formula  case  theory  TS bond length of the Zn–C bond that is cleaved [angstrom]  lower bound on the imaginary frequency of the transition state [cm-1]
Mo(110) with a half-monolayer (2×1) array of O adatoms in 3-fold hollow positions  reaction ZnEt2 → ZnEt* + Et* (dissociative adsorption), slab model with a 1.12 nm² lateral cell  r²SCAN+rVV10  2.15  73